{"compound": "α-cristobalite SiO2(101) with 4.9 single silanols per nm²", "system": "C atom (in a molecule with no bond to the surface; bonded to 3 H and C; one of 3 alike) of intact adsorbed Sb(OEt)3, coverage 0.61 per nm²", "method": "r²SCAN on r²SCAN+rVV10 geometries", "ground-state partial charge on C from Bader analysis [e]": 0.06, "CLS_max − CLS_min for C 1s over like atoms (initial state) [eV]": 0.17}